Computed values

[r2SCAN] (110) surface of molybdenum, initially bare, with 4.8 hydrogen atoms added per square nanometer, recoil ejection of H from the surface, 0.84 nm² slab at 0 K, outermost H launched along the outward normal, 3 bonds to substrate Mo: mean length of its H-Mo bonds to the surface (before the kick) = 2.00 Å, q_Bader of the kicked H (before the kick) = -0.43 e, mean Bader charge ⟨q_Mo⟩ of its bonding partners before the recoil = 0.18 e